First-principles data

low-cristobalite SiO₂ (101) facet terminated by single silanols at 4.9/nm², surface O atom (bonded to H and Si, and to Ta of the adsorbate; donating an H bond to O; 0.2 Å below the adsorbate-free surface's top heavy atom) beside intact adsorbed TaCl5, adsorbed at an areal density of 0.61/nm² by r2SCAN ΔSCF on r2SCAN+rVV10 geometries (remark: its lab check passed, but had no case like this) => BE(O 1s) relative to E_vac of the surface prior to adsorption (single-line experimental calibration) 539.20 eV, binding energy offset of the oxygen 1s photoemission peak from the substrate's own peak 1.23 eV, O 1s initial-state shift vs. the substrate line 1.41 eV, ΔBE_final(O 1s) vs. substrate peak -0.18 eV
O at an interstitial site in amorphous In-Ga-Zn oxide (In:Ga:Zn = 2:3:1 at. ratio), at a site where it rests at charge 0 as a peroxide ion, with O bonded to Ga at 1.93 Å, In at 2.18 Å, In at 2.41 Å, and O bonded to Ga at 2.04 Å, Ga at 2.25 Å, Fermi level at the conduction band minimum, against ½O2 by DD-PBE0 (remark: a learned potential made the glass; not checked against measurements, and a related check on crystals missed; one site in one model) => formation energy at charge 0 1.07 eV, formation energy at charge -2 -2.17 eV
breaking of the Ga-O bond in [Ga(OH)₃-OSi(OH)₃]⁻ (a model cluster for gallium silicate) by HF in aqueous solution, pathway with the entering group first bound to the metal, at 1 M etchant with 3 more explicit waters by ωB97M-V/SMD//B3LYP-D4 (remark: this method missed its lab check; includes the metal's uptake of water; the metal may hold too few waters; forms with a further bridge, which can be much lower, were left out) => free energy of the pre-reaction complex with respect to the isolated reactants at 25 °C -7.2 kJ/mol, ΔG_TS1 relative to the sum of the isolated reactants (Ga–F bond making, T = 25 °C) 19.5 kJ/mol, free energy of intermediate 1 (bond not yet cleaved, new ligand other than water bound to the metal) at 25 °C with respect to the separated reactants -24.2 kJ/mol, Gibbs free energy change from the isolated reactants to the second transition state (involving 2 H transfers) at 25 °C 32.5 kJ/mol, Gibbs energy of the 2nd intermediate with respect to the infinitely separated reactants at 25 °C (bond retained, new group other than water coordinated to the metal) 3.8 kJ/mol, ΔG_PC relative to isolated reactants (T = 25 °C) -8.1 kJ/mol
RhCl(CO)/RhAl(110) with mixed Al/Rh termination by optB88-vdW//rev-vdW-DF2 (remark: the same calculation in rev-vdW-DF2 missed its lab check) => ΔE_form, energy zero set by solid Rh and CH₄, H₂O, HCl and H₂ gases -0.02 eV
gaseous Rh(PF3), name: (trifluorophosphine)rhodium by binary-encounter-Bethe (BEB) theory on Hartree-Fock orbitals with an ωB97M-V threshold (remark: not checked against measurements; Hartree-Fock's electronic state may differ from DFT's) => total cross section for ionization by electron impact at 10 eV 0.209 Å², total cross section for ionization by electron impact at 12 eV 0.744 Å², total cross section for ionization by electron impact at 15 eV 1.78 Å², total cross section for ionization by electron impact at 20 eV 3.47 Å², total cross section for ionization by electron impact at 30 eV 6.58 Å², total cross section for ionization by electron impact at 50 eV 9.58 Å²
Cu2O(100) with 5.6 bridging OH per nm² (a model of copper's native oxide), reaction Ru(EtCp)2 → C14H17Ru* + H* (by C-H scission, and then H2O leaves to the gas; Ru(EtCp)2 = bis(ethylcyclopentadienyl)ruthenium) at a full inhibitor layer of aniline (bound by aniline + OH* → C6H6N* + H2O; 4.2 per nm²), less one molecule per cell,, 1.43 nm² cell by optB88-vdW//r2SCAN+rVV10 (remark: not checked against measurements; an unconfirmed saddle) => energy of the transition state with respect to the separated reactants 0.50 eV, activation barrier from the adsorbed state 1.50 eV, E_TS(inhibited) − E_TS(uninhibited), each at its best site 0.01 eV
clean Al(111) surface, O atom (in Cl2MoO; bonded to Mo, and to Al of the surface) of the adsorbed product of the step MoO2Cl2 → MoOCl2* + O*, adsorbed at an areal density of 0.91/nm² by r2SCAN ΔSCF on r2SCAN+rVV10 geometries (remark: its lab check passed, but had no case like this; the product may have lower forms) => O 1s core-level binding energy relative to E_F (calibrated against one experimental peak) 530.23 eV
silicon carbide (SiC) (P6₃mc), substitutional P on the C site at the (3,1) single Shockley stacking fault on the (0001) plane, charge state +1 in 4H, measured from its bulk cubic site on whichever side of the polar fault is lower in energy, Zhdanov numbers listed towards the Si-terminated face by PBEsol on rescaled r2SCAN geometries (VASP) (remark: not checked against measurements; uncertain by about 0.005 eV from the potential step across the fault) => E_site at d = 0.9 Å from the fault center (cation-face side, cubic layer) 0.096 eV, E_site (cubic stacking, 1.6 Å from the fault midplane toward the anion face) 0.014 eV